Computed values

RuCp2 adsorbed on Si(100)-(2×1), with one F on each dimer atom, coverage 0.85 per nm², intact by HSE06-D3//r2SCAN+rVV10 (remark: not checked against measurements; the gap nearly closes, so it's sensitive to the cell and method) => adsorption energy (negative if bound) -0.38 eV
InAs (F-43m) with Cd on 1.56% of the In sites (2.8×10²⁰ cm⁻³), periodic array of neutral dopants, at the undoped r2SCAN+rVV10 lattice, no spin-orbit coupling by TASK on r2SCAN geometries (remark: not checked against measurements) => relative band velocity at E$_{F}$ (doped/undoped, with the dopant-array band-folding correction) 0.97, retained spectral weight (unfolded band, Fermi surface) 94 %, Cd-projected weight of the band at E$_{F}$ 1.7 %, replaced-atom character of the undoped band at the Fermi surface 0.4 %
Ruddlesden-Popper Sr$_{2}$TiO$_{4}$ with 2 Sr replaced by La and 2 Ti replaced by Al per 4 formula units, lowest arrangement found, stress-free, space group Pmma, the ideal Ruddlesden-Popper cell's axes a ≤ b, single domain at 0 K and fixed strain by DFT (PBEsol) (remark: the same calculation in r2SCAN+rVV10 missed its lab check) => mean static relative permittivity 29.5, ε$_{a}$(0) 34.1, static permittivity ε$_{b}$ 34.1, static dielectric tensor component ε$_{cc}$ 20.4
HCl adsorbed on Mo(110) with an Cl precoverage of 8.0 nm⁻², surface cell area 1.12 nm² by RPBE//rev-vdW-DF2 (remark: the same calculation in rev-vdW-DF2 missed its lab check on clean surfaces) => adsorption energy E$_{ads}$ (negative = bound) 0.07 eV
the Ni vacancy on Ni/Si-terminated fluorite NiSi2(331), ideal cut, lowest-energy termination by DFT (r2SCAN) (remark: not checked against measurements; its lowest form is Si vacancy plus Si on Ni's site; which defect holds an off-stoichiometry is unsure; this ideal face wouldn't be stable in equilibrium) => E$_{form}$^eff (T = 300 °C, vs. bulk crystal at exact stoichiometry) -0.22 eV
the reaction MoO2(HCl)NCl* → MoO2NCl* + HCl* on Mo/N-terminated β-Mo2N(001) by rev-vdW-DF2 (remark: this method puts whole depositions too far uphill) => reaction energy at infinite separation of the adsorbed species -0.14 eV
gas-phase protolysis Ir(acac)(CO)2 + H2O2 → Ir(OOH)(CO)2 + Hacac, Hacac: acetylacetone (enol), acac: acetylacetonate by transition-state theory with Eckart tunneling on PW6B95-D3(BJ)//ωB97X-D3(BJ) (remark: the same calculation in ωB97M-V missed its lab check on rates; part of the path wasn't followed, so the barrier may be higher) => log₁₀[k$_{∞}$(100 °C)/(cm³ molec⁻¹ s⁻¹)] -22.1, log₁₀[k$_{∞}$(200 °C)/(cm³ molec⁻¹ s⁻¹)] -19.7, log₁₀[k$_{∞}$(300 °C)/(cm³ molec⁻¹ s⁻¹)] -18.7, log₁₀[k$_{∞}$(400 °C)/(cm³ molec⁻¹ s⁻¹)] -18.0
amorphous In-Ga-Zn oxide (In:Ga:Zn = 3:1:2), O atom (neighbours Zn at 1.97 Å (which has 3 O), Zn at 2.00 Å (4 O), Zn at 2.09 Å (4 O), In at 2.10 Å (5 O); 2.43 Å from the defect) at an O vacancy (charge 0; the missing O was bonded to 2 In and 2 Zn; nearest metals Zn at 1.7 Å, In at 2.0 Å, Zn at 2.3 Å, In at 2.5 Å and In at 3.2 Å) by r2SCAN with a full core hole (remark: such values missed their lab check; a learned potential made the glass; it may ionize in a larger cell) => change in oxygen K-edge X-ray absorption onset energy from that of the same atom without the defect 0.12 eV, O K-edge XANES centroid shift (same atom, with defect minus without) -0.24 eV
adsorbed SiF$_{2}$ on clean Pnma NiSi(010), with b the shortest cell edge, adsorbed without dissociation, 0.89/nm² by r2SCAN+rVV10 (remark: the thin slab distorts; the surface is metastable, as it has a lower form; at best metastable, as a reacted form is lower in r2SCAN+rVV10) => minimum Si–Si bond length, adsorbate to surface 2.36 Å, largest change in Si-F bond length on adsorption -0.005 Å
substitutional CH on the Se site in a freestanding 2H-WSe$_{2}$ monolayer by hybrid DFT (HSE06) (remark: depends on the cell's size; a lower bound, as the guest's own compounds aren't counted; not checked against measurements) => neutral formation energy, W-rich, with C from graphite and H from H$_{2}$ gas 1.30 eV, neutral formation energy, Se-rich, with C from graphite and H from H$_{2}$ gas 2.27 eV
m-HfO$_{2}$, $\mathrm{V_{O}}$-$\mathrm{La_{Hf}}$ complex, O site in a shell of 3 Hf, mean radius 2.08 Å, charge states +2 and +1 with net moments of 1 μB and 0 μB respectively by HISS + one-dimensional multiphonon theory with HSE06 coupling (remark: the host also self-traps holes; such values missed their lab check badly, and real capture can be far faster) => direct multiphonon hole capture cross-section at 300 K, charge state +1 2.8e-18 cm²
TiAl$_{3}$ [I4/mmm], interstitial O diffusion by r2SCAN+rVV10 on rescaled r2SCAN geometries (remark: not checked against measurements) => diffusion barrier in the (001) plane without zero-point correction 0.32 eV, migration energy E$_{m}$ within the (001) plane including r2SCAN ZPE 0.32 eV
outward diffusion of N at the Si-terminated TaSi2(10-12) surface, 1.0 N atoms/nm², from its most stable site 2.15 to 4.3 Å deep to that up to 2.15 Å deep by rev-vdW-DF2 + harmonic transition-state theory (remark: not checked against measurements; rough, as the saddle is mainly a motion of other atoms; the saddle leads to a state with a displaced host atom) => decadic logarithm of the 200 °C rate coefficient in s⁻¹ 8.9, decadic logarithm of the 300 °C rate coefficient in s⁻¹ 9.7, decadic logarithm of the 400 °C rate coefficient in s⁻¹ 10.2
4H-SiC [P63mc], B on Si's site next to a vacancy of Si, on the hexagonal site of Si and the hexagonal site of Si, net spin 3 μB at charge -2 and 2 μB at charge -3, in a metastable form at charge -3 by DFT (r2SCAN) (remark: the spin is unsure; the pair isn't bound at some charges; such energies were too low in their lab check) => E$_{abs}$ for electron photoemission to the conduction band from q = -3 (vertical) 0.57 eV, vertical optical emission energy, defect to valence band, charge -3 before capture 2.04 eV
Hf_Ni substitutional defect 4.4 Å beneath the Ni-terminated (100) surface of δ-Ni$_{2}$Si, axis convention b < a < c by r2SCAN+rVV10 on rescaled rev-vdW-DF2 geometries (remark: the same calculation in rev-vdW-DF2 missed its lab check on pure metals; the clean slab may be magnetic) => E$_{f}$(Hf_Ni) vs. solid Hf and FM bulk Ni 0.67 eV
a-SiO$_{2}$ slab with 4.1 surface OH per nm², (1,3-cyclohexadiene)(p-cymene)ruthenium adsorbed on a full inhibitor layer of (dimethylamino)trimethylsilane (bound by SiMe3(NMe2) + H* → SiC3H9* + C2H7N; 2.8 per nm²), 1.45 nm² supercell by transition-state theory on r2SCAN+rVV10 (remark: not checked against measurements; one patch of a glass that a learned potential made; the slab has a lower form; with estimated vibrations) => base-10 logarithm of the rate constant for desorption of the intact molecule in s⁻¹ at 150 °C 12.1